detailed balance with unit sticking on RPBE//rev-vdW-DF2 run on Al(CH₃CH(CH₂)CH₃)Cl₂ adsorbed on Al/Sc-terminated Al₃Sc(111) (remark: the same calculation in rev-vdW-DF2 missed its lab check on binding energies) finished: log10 k_des (s⁻¹) at 200 °C = 12.0, log10 k_des (s⁻¹) at 300 °C = 12.9, log10 k_des (s⁻¹) at 400 °C = 13.6